First-principles data

At the DFT (r2SCAN) level, Ti7V2Sn2C8 [P3m1] (remark: the magnetic order is undecided) shows a net magnetic moment of 0.03 μB per atom. At the DD-r²SCANH with spin-orbit coupling level, Ge3SiO8 [Cmmm] shows an excess of the least direct gap over the band gap by DD-r2SCANH of 0.00 eV. At the r²SCAN+U level, Ca14Ti13H2O39 [Pm] shows a calculated band gap of 2.07 eV. According to learned potential, on a structure that it relaxed and DFT didn't, the (001) face of GaV2O4 [I41/amd] (slab: large) has an adsorption energy of H by a learned potential, on a structure that it relaxed and DFT didn't of 0.35 eV. At the DFT (r2SCAN) level, Ta3W12ReN24 [P-31m] shows a net magnetic moment of 0.00 μB per atom. At the DFT-PBEsol level, Mg2Ni3Cu [R-3m] (compare: elements) shows a band gap in PBEsol of 0.00 eV. According to DD-RSH-CAM with spin-orbit coupling, RbBaZrNbO6 [P42/mmc] has a calculated band gap of 4.68 eV. According to r²SCAN0, NdTaO4 [C2/c] (remark: 4f levels left out) has a calculated least direct gap of 7.01 eV.